DFT results

According to N12, a neutral Y-site vacancy in YSc4AlN6 in #25 (48-atom cell, from the pure elements) (remark: doubtful: it includes the strain energy of another functional's geometry) has an energy of formation of 8.2 eV.

According to r²SCAN+rVV10, a neutral S-site vacancy (next to 3 Mo) in NbMo3S3Se5 in #8 (24-atom cell, from the pure elements) has an energy of formation of 3.6 eV.

At the GGA-PBEsol level, a neutral Zn-on-Hg antisite defect in ordered Hg0.5Zn0.5Te in #33 (32-atom cell, from the pure elements) shows an energy of formation of -0.4 eV.

At the GGA-PBEsol level, a neutral S-site vacancy in Na2SO3 in #147 (36-atom cell, from the pure elements) shows an energy of formation of 9.9 eV.

At the WC level, a neutral H interstitial in Zr4NbN5 in R-3m (30-atom cell, from the pure elements) (remark: doubtful: it includes the strain energy of another functional's geometry) shows an energy of formation of 1.2 eV.

At the PET-OMat-S (machine-learned potential) level, a neutral Hf-on-Ru antisite defect in HfCrRuAl in #216 (32-atom cell, from the pure elements) shows an energy of formation of 3.1 eV.

At the PET-OMat-S (machine-learned potential) level, a neutral Se-site vacancy (next to 4 Mn and 1 Rh) in Mn2RhSe4 in #1 (35-atom cell, from the pure elements) shows an energy of formation of 1.7 eV.

According to GGA-PBEsol, a neutral Si-on-Ni antisite defect (10-fold site) in CeNi9Si2 in #141 (24-atom cell, from the pure elements) has an energy of formation of -0.8 eV.